Simulation summary

Q: What does DFT-LDA give for rutile TiO2–GeO2 with (100) superlattice ordering (5 and 1 cation planes in turn, stress-free, space group P2/m, the ideal rutile cell's axes) (remark: the same calculation in PBEsol on the r2SCAN+rVV10 structure missed its lab check)?
A: The ε∞,aa is 6.66, the high-frequency dielectric constant along b is 6.74 and the ε∞ (E ∥ c) is 8.18.

Q: What does HSE give for O interstitial defect near the interface between SiO2 and the underlying Si3N4 (2.9 Å into the amorphous Si3N4 from interface 1, bonded to 2 Si at charge +1, bonded to 2 Si at charge -2) (remark: one site in one model)?
A: The M_tot (spin) for charge state +1 is 1 Bohr magnetons, the d_min of the O atom (bond to Si, q = +1) is 1.601 Å, the net atomic charge on the O atom from IAO population analysis, charge state +1 is -0.89 e and the largest atomic Hirshfeld spin population, on N, charge state +1 is 0.41 Bohr magnetons.

Q: What does r²SCAN give for the point defect V_{Os} in Al3Os2 (I4/mmm)?
A: The defect relaxation volume (245-site supercell) is -1.0 Å3 and the d_min(vacancy–Al) is 2.43 Å.

Q: What does ωB97M-V//ωB97X-D3(BJ) give for the gas-phase reaction MoO2Br2 + Si(OH)(CH3)(OSiH3)2 → MoO(OSi(CH3)(OSiH3)2)(OH)Br2 (second reactant: a molecular model of a silanol beside a methyl; surface modeled: a low-k organosilicate) (remark: not checked against measurements)?
A: The activation enthalpy at 298 K relative to the separated reactants on the singlet surface is 61.5 kJ mol⁻¹.

Q: What does transition-state theory on PBE0-D3(BJ) with Lindemann falloff give for the gas-phase reaction Al(CH3CH(CH2)CH3)2(iPr-amd) → AlH(CH3CH(CH2)CH3)(iPr-amd) + CH3C(CH2)CH3 (iPr-amd: N,N'-diisopropylacetamidinate) (remark: the same calculation in ωB97M-V missed its lab check on main-group rates)?
A: The log10(k_uni/s⁻¹) at 300 °C, 100 Pa N2 buffer gas is -3.9.

Q: What does GGA-PBEsol give for anatase-type TiO2 with Ti-site co-doping by 1 Sc and 1 V per 16 formula units (lowest arrangement found, stress-free, space group P1, the ideal anatase cell's axes a ≤ b) (remark: not checked against measurements; includes local shifts around the defects)?
A: The mean Ti polar displacement along the a axis is 0.007 Å, the mean polar displacement Δ_Ti along b is 0.004 Å and the mean Ti polar displacement along the c axis is 0.001 Å.

Q: What does r2SCAN + one-dimensional multiphonon theory with HSE06 coupling give for the point defect Sr_{Ga} in hexagonal GaN (net spin 2 μB at charge +1 and 1 μB at charge 0) (remark: the carrier changes its orbital on the way; one charge would lose its carrier to a band; such values missed their lab check badly, and real capture can be far faster)?
A: The direct MPE hole capture cross section at 300 K (initial charge 0) is 2.9e-17 cm².

Q: What does vdW-DF2 give for octafluorocyclobutane adsorbed on bare cubic TaN(100), distorted (coverage 0.65 per nm², reacted: split into C4F6 (on Ta) and 2 × F (on Ta), 2 C-F bonds opened) (remark: the thin slab distorts; the surface is metastable, as it has a lower form)?
A: The d_min(F_ads-Ta_surf) is 1.96 Å.